{"formula": "BaAuInAs2", "sg": "P3m1, No. 156", "case": "uniaxially strained by -1.5% along [0001]", "xc": "PBEsol", "energy difference ΔE with respect to the unstrained lattice [meV per atom]": 1.286, "tension-positive uniaxial stress [GPa]": -0.912}
{"formula": "MoReS4", "case": "nanosheet, isotropic in-plane strain of +1.5%", "xc": "PBE", "N(E) within ~0.2 eV of E_F [states/eV per atom]": 0.549, "energy difference ΔE with respect to the unstrained lattice [meV per atom]": 3.572, "mean normal membrane stress (tension positive) [N/m]": 1.071}
{"formula": "Pb3ZrSn2O9", "sg": "Cmmm, No. 65", "xc": "r²SCAN", "a-axis lattice constant [angstrom]": 5.802, "b-axis lattice constant [angstrom]": 17.43, "c-axis lattice parameter [angstrom]": 4.120, "density [g cm⁻³]": 8.720, "⟨d_NN⟩ [angstrom]": 2.179}
{"formula": "Pb4C3Ge", "sg": "P3m1, No. 156", "xc": "rev-vdW-DF2", "average volume per atom [A^3/atom]": 22.0}
{"formula": "NiAs-type MoN", "case": "uniaxially strained by +2% along [1-100]", "xc": "LDA", "N(E) within ~0.2 eV of E_F [states/eV per atom]": 0.461, "Fermi-surface average of v_F [10⁵ m/s]": 6.950, "energy difference ΔE with respect to the unstrained lattice [meV per atom]": 5.758, "tension-positive uniaxial stress [GPa]": 10.09}
{"formula": "ZrSn3S7Se", "case": "nanosheet", "xc": "PBE", "calculated direct gap E_g,dir [eV]": 0.635}
{"formula": "Ge3Si3N8", "sg": "R3, No. 146", "case": "-0.8% (10-10) biaxial strain", "xc": "PBEsol", "remark": "doubtful", "harmonic average of the effective mass of holes over crystal directions [m_e]": 1.411}
{"formula": "A15 V3Ga", "sg": "Pm-3n, No. 223", "xc": "PBEsol", "N(E) within ~0.2 eV of E_F [states/eV per atom]": 1.863, "spin polarisation near the Fermi level [%]": -0.67, "largest on-site spin moment [μB]": 0.066}
{"formula": "MgZn3O4", "sg": "P3m1, No. 156", "case": "ε_biax = -2.25% in the (10-10) plane, all other strains zero", "xc": "rigid-ion Morse (force field)", "energy difference ΔE with respect to the unstrained lattice [meV per atom]": 11.62, "mean biaxial stress (tension positive) [GPa]": -7.390}
{"formula": "TaAs", "sg": "Fm-3m, No. 225", "xc": "SCAN", "remark": "doubtful: it includes the strain energy of another functional's geometry", "relative energy E_rel (reference: I41md structure) [meV per atom]": 629.6}
{"formula": "CsSrI3", "sg": "Cm, No. 8", "xc": "PBEsol", "remark": "doubtful", "harmonic average of the effective mass of holes over crystal directions [m_e]": 1.328}
{"formula": "Y2ScGaO6", "sg": "R3", "xc": "MACE-MPA-0 (machine-learned potential)", "Voigt–Reuss–Hill shear modulus [GPa]": 62.23, "Young's modulus (Voigt–Reuss–Hill average) [GPa]": 164.7, "second-order elastic constant C11 [GPa]": 267.9, "second-order elastic constant C12 [GPa]": 136.0, "second-order elastic constant C13 [GPa]": 102.3, "second-order elastic constant C33 [GPa]": 204.8}
{"formula": "IrPtO4", "sg": "Cmmm, No. 65", "xc": "vdW-DF", "N(E) within ~0.2 eV of E_F [states/eV per atom]": 0.754}
{"formula": "RuSi2", "sg": "Fm-3m, No. 225", "xc": "PBE", "lowest q = 0 optical phonon frequency ν_opt (minus sign if imaginary) [1/cm]": 247.8}
{"formula": "Pb4SnS4Te", "sg": "R3m, No. 160", "case": "under uniaxial strain of +4.5% in the [010] direction, other dimensions fixed", "xc": "PBEsol", "⟨d_NN⟩ [angstrom]": 2.926, "smallest first-neighbour distance of sulfur [angstrom]": 2.808, "maximum distance from S to its first-shell neighbors [angstrom]": 3.060}
{"formula": "TiTaO4", "sg": "I-4m2", "case": "-2% uniaxial strain along [100]", "xc": "PBE", "c-axis lattice parameter [angstrom]": 9.998, "density [g cm⁻³]": 6.373, "⟨d_NN⟩ [angstrom]": 1.984, "smallest first-neighbour distance of oxygen [angstrom]": 1.972, "maximum distance from O to its first-shell neighbors [angstrom]": 2.136, "mean strain normal to the load axis [%]": 0.990}